Calculated properties

r2SCAN+rVV10 gives the reaction MoO2Br2 → MoO2Br* + Br* at a full inhibitor layer of bis(dimethylamino)dimethylsilane (bound by SiMe2(NMe2)2 + H* → SiC4H12N* + C2H7N; 1.8 per nm²), less one molecule per cell, on a-Al$_2$O$_3$ with a surface OH coverage of 7.2 per nm² (lateral cell area: 1.11 nm²) (remark: one patch of a glass that a learned potential made; the slab has a lower form) a Mo–O distance of the forming or breaking bond in the activated complex of 2.15 Å, a Br–Al distance of the forming or breaking bond in the activated complex of 3.55 Å, a Mo–Br distance of the forming or breaking bond in the activated complex of 3.56 Å and an O–Al distance of the forming or breaking bond in the activated complex of 1.79 Å.

r2SCAN+rVV10 gives the reaction [C4H11O2Si]* + Mo(CO)6 → [C4H11O2Si]Mo(CO)5* + CO at a full inhibitor layer of butyltrihydroxysilane (bound by Si(nBu)(OH)3 + H* → SiC4H11O2* + H2O; 2.8 per nm²) on a-SiO$_2$ with a surface OH coverage of 4.1 per nm² (lateral cell area: 1.45 nm²) (remark: an unconfirmed saddle; one patch of a glass that a learned potential made; the slab has a lower form) a Mo–O distance of the forming or breaking bond in the activated complex of 2.66 Å and a Mo–C distance of the forming or breaking bond in the activated complex of 2.73 Å.